DFT results

Formula & Symmetry & Functional & Result \\
\hline
monoclinic GeOF$_2$ & P2$_1$ & r²SCAN+rVV10 & mean Bader charge on germanium atoms 2.65 e; mean Bader charge on oxygen atoms -1.24 e; mean Bader charge on fluorine atoms -0.70 e \\
monoclinic AlN$_2$H$_6$Br$_3$ & C2/m & r²SCAN+rVV10 & mean Bader charge on aluminum atoms 2.45 e; mean Bader charge on nitrogen atoms -1.36 e; mean Bader charge on hydrogen atoms 0.45 e; mean Bader charge on bromine atoms -0.80 e \\
Co5CrO12 & P-1 & r²SCAN+U+rVV10 & mean Bader charge on cobalt atoms 1.68 e; mean Bader charge on chromium atoms 2.10 e; mean Bader charge on oxygen atoms -0.88 e \\
monoclinic SnBa$_2$SbAs & P2$_1$/m & r²SCAN+rVV10 & mean Bader charge on barium atoms 1.30 e; mean Bader charge on tin atoms -0.06 e; mean Bader charge on antimony atoms -1.03 e; mean Bader charge on arsenic atoms -1.51 e \\
tetragonal PdLaGeP & P4/nmm & r2SCAN & mean Bader charge on lanthanum atoms 1.70 e; mean Bader charge on palladium atoms -0.50 e; mean Bader charge on germanium atoms 0.17 e; mean Bader charge on phosphorus atoms -1.37 e \\
monoclinic HgN$_3$ & P2$_1$/c & r²SCAN+rVV10 & mean Bader charge on mercury atoms 0.59 e; mean Bader charge on nitrogen atoms -0.20 e \\
monoclinic Zn$_2$RuY$_8$ & C2/m & r2SCAN & mean Bader charge on yttrium atoms 1.09 e; mean Bader charge on ruthenium atoms -3.66 e; mean Bader charge on zinc atoms -2.53 e \\
trigonal CrBaTlCl$_6$ & P$\bar{3}$1c & r²SCAN+U+rVV10 & mean Bader charge on thallium atoms 0.78 e; mean Bader charge on barium atoms 1.64 e; mean Bader charge on chromium atoms 1.67 e; mean Bader charge on chlorine atoms -0.68 e \\
rhombohedral Ce$_3$Na$_3$GeS$_8$ & R$\bar{3}$m & r²SCAN+rVV10 & mean Bader charge on sodium atoms 0.86 e; mean Bader charge on cerium atoms 1.94 e; mean Bader charge on germanium atoms 0.94 e; mean Bader charge on sulfur atoms -1.17 e \\
BaIn2CrF8 & P-1 & r²SCAN+U & mean Bader charge on barium atoms 1.76 e; mean Bader charge on indium atoms 1.55 e; mean Bader charge on chromium atoms 1.55 e; mean Bader charge on fluorine atoms -0.80 e \\
monoclinic Sc$_6$Ge$_2$Te$_3$S & C2/m & r2SCAN & mean Bader charge on scandium atoms 1.59 e; mean Bader charge on germanium atoms -1.98 e; mean Bader charge on tellurium atoms -1.33 e; mean Bader charge on sulfur atoms -1.63 e \\
GdRuIrSi2 & I-4m2 & r2SCAN & mean Bader charge on gadolinium atoms 1.67 e; mean Bader charge on ruthenium atoms -0.95 e; mean Bader charge on iridium atoms -1.82 e; mean Bader charge on silicon atoms 0.55 e \\